According to HISS, AuAgN₄Te₂ (P1̄, No. 2) (+1.5% [010] uniaxial strain) has a calculated band gap Eg of 0.71 eV. At the PET-OMAD-S (machine-learned potential) level, Sn₂MgS₃ (I4/mmm, No. 139) shows an atomic volume of 22.1 Å³/atom. According to SCAN, TaMo7 (P4/mmm) has a near-Fermi-level density of states (DOS, window half-width ≈ 0.2 eV) of 0.477 states/eV per atom. At the r2SCAN meta-GGA level, Ca₂SeTe (R3m, No. 160) shows a calculated band gap Eg of 3.08 eV. At the r2SCAN meta-GGA level, Eu₄SSe₂Te (Cmmm, No. 65) (remark: without LO-TO splitting) shows a maximum zone-center phonon frequency (no LO-TO splitting) of 203 cm⁻¹. According to DFT (PBEsol), Pd₃CaB (P4mm, No. 99) has an atomic volume of 15.2 Å³/atom. At the rSCAN level, Ga₂SbP (P4̄m2, No. 115) (remark: doubtful: it includes the strain energy of another functional's geometry) shows a formation energy referenced to the F4̄3m phases of GaP and GaSb of 73.89 meV atom⁻¹. According to PET-OMat-S (machine-learned potential), ZrHfFe₂Mn₂Si₄ (C222, No. 21) has an atomic volume of 14.1 Å³/atom. At the r2SCAN meta-GGA level, SnTiBa₂O₆ (Fm3̄m, No. 225) shows an atomic volume of 13.4 Å³/atom. At the BEEF-vdW level, cubic antiperovskite Sr₃SiO (Pm3̄m, No. 221) shows a vL (polycrystal) of 4.997 km s⁻¹, an isotropic aggregate VS of 3.133 km s⁻¹ and a Debye temperature from elastic constants of 346.2 K. According to r2SCAN meta-GGA, Cu₃Fe₂ (I4/mmm, No. 139) has an atomic volume of 11.7 Å³/atom. According to rVV10, GeSSe (Pmn2₁, No. 31) has a near-Fermi-level density of states (DOS, window half-width ≈ 0.4 eV) of 0.324 states/eV per atom, a Hill shear modulus of 18.45 GPa, an E_Hill of 47.77 GPa and a Poisson's ratio (Hill) of 0.295. At the SevenNet-l3i5 (machine-learned potential) level, GaHf₂C (R3̄m, No. 166) (+1.5% strain along [112̄0], no Poisson relaxation) shows a lowest ω_opt(Γ) (< 0 if imaginary) of 101.8 cm⁻¹. According to HSE06 hybrid DFT, LaY2InN (P4/mmm) has a near-Fermi-level density of states (DOS, window half-width ≈ 0.4 eV) of 0.330 states/eV per atom. According to DFT (PBEsol), Al₂Ru (I4/mmm, No. 139) (+2.25% [001] uniaxial strain) (remark: without LO-TO splitting) has a maximum zone-center phonon frequency (no LO-TO splitting) of 436 cm⁻¹. According to HSE06 hybrid DFT, RbScS2 (R-3m) (on the lattice of RbYS2) has a calculated minimum direct band gap of 3.569 eV. At the DFT (PBEsol) level, GaAl₂PBi₂ (Imm2, No. 44) shows an atomic volume of 27.5 Å³/atom. At the HSE06 hybrid DFT level, Cd₂ZnMgTe₄ (Pm, No. 6) shows a heat of formation of -0.69 eV/atom. At the DFT (PBEsol) level, GaRe₃ (Fm3̄m, No. 225) shows a bulk modulus of 323 GPa. According to DFT (PBEsol), GeSi₃C₆ (Cm, No. 8) (10 GPa) has a calculated band gap Eg of 0.00 eV. According to PET-OMat-S (machine-learned potential), MoW₅N₆ (P6̄2m, No. 189) has a lowest ω_opt(Γ) (< 0 if imaginary) of 75.12 cm⁻¹. According to HSE06 hybrid DFT, CuIr₂Ag (P4/mmm, No. 123) (cell parameters taken from RuIr₂Cu) has a calculated band gap Eg of 0.00 eV. According to HSE06 hybrid DFT, Si₄GeSn₃ (Cmm2, No. 35) ((001) in-plane biaxial strain of +3%) has an atomic volume of 26.3 Å³/atom. At the r2SCAN meta-GGA level, SnZnAgRu (F4̄3m, No. 216) shows a mass per unit volume of 10.05 g/cc, a ⟨dNN⟩ of 2.763 Å, a lattice constant a of 6.380 Å and an average nearest-neighbor distance at the 8-coordinate Ag site of 2.763 Å.